First-principles data

r2SCAN run on Y2LuAlO (P4/mmm) (remark: doubtful: the cell and its end members may not have kept one structure) finished: energy of mixing ΔE_mix (reference states: Y3AlO and Lu3AlO, both in space group Pm-3m) = -0.121 meV atom⁻¹